DFT results

Formula  Symmetry  Case  Theory  Remark  Result
Ca5 Mg1 S6  #12  indium incorporated on the calcium sublattice (In_Ca) (site 1 of 3), 20% In-doped  PBEsol+SOC  -  calculated widest gap near the Fermi level 1.314 eV; calculated gap between filled and empty levels 0.000 eV
Mn2VGeN  I4/mcm  -  PBEsol+DMFT  doubtful: the result may owe much to the strain of another method's geometry  largest lasting moment of a d shell in the paramagnet 2.634 μB; largest instantaneous moment of a d shell 3.071 μB
Bi1 Br1 Sr4 Te2  #139  -  N12  -  calculated widest gap near the Fermi level 0.887 eV; calculated gap between filled and empty levels 0.887 eV
Fe7Co  R-3m  -  r²SCAN+rVV10  -  density of states within about 0.4 eV of the Fermi level 0.610 states/eV per atom; spin polarisation near the Fermi level -52.18 %; largest spin moment on one atom 2.861 μB